Computed values

Formula	Space group	System	Theory	E − E(R-3) [meV atom⁻¹]
ferroelectric NbLiO3	R3c, No. 161	initial space group Cc	vdW-DF-cx	-17.10